Computed values

hexagonal ZnTe [P6₄22, no. 181], +2.25% shear strain between [0001] and [1-100] by rSCAN => strain energy 1.097 meV/atom, tangential stress 0.695 GPa
Al4As3Sb [Pmm2], +0.5% biaxial strain in the (001) plane by r2SCAN+rVV10 => strain energy 0.392 meV/atom, average in-plane normal stress (+ tensile, − compressive) 0.540 GPa
2H-YCuO₂, +1.2% shear strain between [11-20] and [1-100] by PET-OMat-S (machine-learned potential) => strain energy 0.523 meV/atom, tangential stress 0.866 GPa
hexagonal Hf₂GeN [P6₃/mmc, no. 194], +2.4% biaxial strain in the (0001) plane by DFT-HSE06 (remark: doubtful) => strain energy 13.36 meV/atom
4H-SiC [P6₃mc, no. 186], +2.4% uniaxial strain along [11-20] by MEAM (force field) => strain energy 6.587 meV/atom, σ (uniaxial, tension positive) 8.457 GPa
monoclinic SnSi₆C [Pm, no. 6], -2.25% biaxial strain in the (100) plane by DFT-PBEsol => strain energy 13.67 meV/atom, average in-plane normal stress (+ tensile, − compressive) -5.489 GPa
monoclinic SnGe₅S₂Te₄ [Cm, no. 8], +1% uniaxial strain along [100] by PET-MAD-S 1.6 (machine-learned potential) => strain energy 0.526 meV/atom, σ (uniaxial, tension positive) 0.441 GPa
rhombohedral In₇As₂Sb₅ [R3m, no. 160], -0.75% uniaxial strain along [11-20] by DFT-HSE06 => strain energy 0.426 meV/atom, σ (uniaxial, tension positive) -0.551 GPa
trigonal Hf₂CN₄ [P3̄m1, no. 164], -2% uniaxial strain along [0001] by DFT-PBEsol => strain energy 4.299 meV/atom, σ (uniaxial, tension positive) -5.424 GPa
MgHg4Se4Te [I-4m2], +3.6% biaxial strain in the (001) plane by vdW-DF2 => strain energy 7.035 meV/atom, average in-plane normal stress (+ tensile, − compressive) 0.920 GPa
AlN, -0.75% biaxial strain in the (11-20) plane by PET-OMAD-S (machine-learned potential) => strain energy 1.524 meV/atom, average in-plane normal stress (+ tensile, − compressive) -3.021 GPa
cubic C [Fd3̄m, no. 227], +1.2% uniaxial strain along [111] by DFT-r2SCAN => strain energy 2.917 meV/atom, σ (uniaxial, tension positive) 14.12 GPa
trigonal GaSnSe₃ [P3̄1m, no. 162], +1.5% biaxial strain in the (0001) plane, other dimensions held by r2SCAN+rVV10 => strain energy 4.887 meV/atom, average in-plane normal stress (+ tensile, − compressive) 2.029 GPa
hexagonal BaPdO₃ [P6₃mc, no. 186], +1.2% uniaxial strain along [11-20] by BLYP => strain energy 0.604 meV/atom, σ (uniaxial, tension positive) 0.989 GPa
tetragonal SrCaHf₂N₄ [P4mm, no. 99], +1.6% biaxial strain in the (001) plane, other dimensions held by DFT-r2SCAN => strain energy 7.395 meV/atom, average in-plane normal stress (+ tensile, − compressive) 4.424 GPa
Nb [Im-3m], +2% biaxial strain in the (001) plane by EAM (force field) => strain energy 9.049 meV/atom, average in-plane normal stress (+ tensile, − compressive) 3.976 GPa
RbCd4P2As [R-3m], +1.5% biaxial strain in the (0001) plane by DFT-PBEsol => strain energy 3.619 meV/atom, average in-plane normal stress (+ tensile, − compressive) 1.461 GPa
InSnSb [P63mc], -2.4% uniaxial strain along [0001] by DFT-r2SCAN => strain energy 2.275 meV/atom, σ (uniaxial, tension positive) -1.033 GPa
HfPtPdCu [I-4m2], +1.6% biaxial strain in the (001) plane by AM05 (remark: doubtful) => strain energy 6.131 meV/atom
1:2 ordered perovskite Ba₃CaTa₂O₉, +1.5% shear strain between [1-100] and [11-20] by BEEF-vdW => strain energy 0.808 meV/atom, tangential stress 1.128 GPa
rhombohedral ScInS₂ [R3m, no. 160], -3.6% biaxial strain in the (0001) plane, other dimensions held by DFT-r2SCAN => strain energy 24.73 meV/atom, average in-plane normal stress (+ tensile, − compressive) -5.046 GPa
Al3GaO6 [Pc], +2% uniaxial strain along [010] by PET-OMat-S (machine-learned potential) => strain energy 3.622 meV/atom, σ (uniaxial, tension positive) 6.362 GPa
1T-HfS₂, +2.4% uniaxial strain along [1-100] by rev-vdW-DF2 => strain energy 5.096 meV/atom, σ (uniaxial, tension positive) 3.183 GPa
orthorhombic TiGeSi₂O₈ [Immm, no. 71], +0.8% biaxial strain in the (001) plane by rigid-ion Morse (force field) => strain energy 2.411 meV/atom, average in-plane normal stress (+ tensile, − compressive) 5.220 GPa
monoclinic ZrSe₂I₂ [C2/m, no. 12], +2% biaxial strain in the (001) plane, other dimensions held by rVV10 => strain energy 5.548 meV/atom, average in-plane normal stress (+ tensile, − compressive) 1.296 GPa
monoclinic Hf₃TiO₈ [C2/m, no. 12], -2.4% biaxial strain in the (001) plane by DFT-r2SCAN => strain energy 14.07 meV/atom, average in-plane normal stress (+ tensile, − compressive) -7.824 GPa
Zn5Se4Te [I-4m2], -2% biaxial strain in the (100) plane by DFT-r2SCAN => strain energy 7.083 meV/atom, average in-plane normal stress (+ tensile, − compressive) -2.405 GPa
tetragonal Ba₂As [I4/mmm, no. 139], +1.5% biaxial strain in the (100) plane by MACE-MPA-0 (machine-learned potential) => strain energy 3.198 meV/atom, average in-plane normal stress (+ tensile, − compressive) 0.862 GPa
CaFe2O4-type SrIn₂O₄, +1.6% biaxial strain in the (001) plane, other dimensions held by PET-MAD-S 1.6+D3(BJ) (machine-learned potential) => strain energy 6.753 meV/atom, average in-plane normal stress (+ tensile, − compressive) 4.949 GPa
MgZnO2 [P-4m2], -4.5% biaxial strain in the (001) plane by PET-OMat-S (machine-learned potential) => strain energy 20.31 meV/atom, average in-plane normal stress (+ tensile, − compressive) -6.162 GPa
orthorhombic TaW₃Mo₄ [Pmmm, no. 47], -0.75% biaxial strain in the (100) plane by PET-OMat-S (machine-learned potential) => strain energy 2.839 meV/atom, average in-plane normal stress (+ tensile, − compressive) -3.808 GPa
rhombohedral In₂Ga₃P₄Sb [R3m, no. 160], -1.6% biaxial strain in the (0001) plane by DFT-r2SCAN => strain energy 6.063 meV/atom, average in-plane normal stress (+ tensile, − compressive) -2.582 GPa